Simulation summary

r2SCAN with HSE06 band edges gives the Al_Ti defect in monoclinic Ti(SeO₃)₂ (P2₁/c) (defect formation energy minimized over growth conditions) a formation energy with Fermi level in mid gap of 0.38 eV.
r2SCAN predicts that gold-197 Mössbauer spectra of monoclinic Y₅Au₂ (C2/c) has a quadrupole splitting (Au) of 2.25 mm/s, a field gradient Vzz (Au) of 19.2 ×10²¹ V/m² and a field gradient's asymmetry (Au) of 0.81.
r2SCAN+rVV10 gives LaOF (100) (P4/nmm) covered by Sc₄C₃ (110) (I4̄3d) an interface dipole of 1.31 eV.
r2SCAN predicts that monoclinic Cu₂Al₂TeS₃ (C2) (remark: signs depend on the cell's orientation) has a Pockels coefficient (r32) of 0.25 pm/V and a Pockels coefficient (r12) of 0.11 pm/V.